| Formula | Space group | Case | Functional | Remark | Electron band mass [m_e] |
|---|---|---|---|---|---|
| ordered W0.5Mo0.5Se2 | - | atomically thin sheet | GGA-PBEsol | doubtful | 0.50 |
| orthorhombic Hf1 O8 Si1 Sn2 | Cmmm, no. 65 | +3% biaxial strain in the (001) plane, other dimensions held | revTPSS | - | 0.26 |
| monoclinic Ba2 Bi2 O5 | P2_1/c, no. 14 | +1.2% biaxial strain in the (001) plane | r²SCAN | - | 0.57 |
| NaLiTa2O6 | Cmmm | - | GGA-PBE | - | 0.44 |
| rhombohedral Ge1 O6 Ti2 Zn1 | R3, no. 146 | -2% biaxial strain in the (0001) plane | r²SCAN | - | 1.79 |
| monoclinic Cu1 La1 S2 | P2_1/c, no. 14 | +2% uniaxial strain along [010] | GGA-PBE | - | 0.48 |
| cubic zirconia | - | at 2.5 GPa | GGA-PBEsol | - | 0.75 |
| Zn2SSe | P3m1 | +3% biaxial strain in the (11-20) plane, other dimensions held | GGA-PBEsol | - | 0.12 |
| monoclinic ordered Hf0.5Zr0.5O2 | Pc, no. 7 | -1% biaxial strain in the (010) plane | GGA-PBE | doubtful | 2.39 |
| trigonal Al2 Ga1 In1 O6 | P-3m1, no. 164 | - | r²SCAN | - | 0.30 |
| spinel cadmium indate | - | +2.25% biaxial strain in the (110) plane, other dimensions held | GGA-PBE | - | 0.14 |
| trigonal Al2 Mg1 O6 Si1 | P-3m1, no. 164 | +3% biaxial strain in the (0001) plane, other dimensions held | r²SCAN | - | 0.44 |